Simulation summary

Task: estimate the LDA result for a 2D sheet of Sb4Se3Te3 (Pmn21, #31) (1 ML).
Answer: electron affinity (EA) 4.37 eV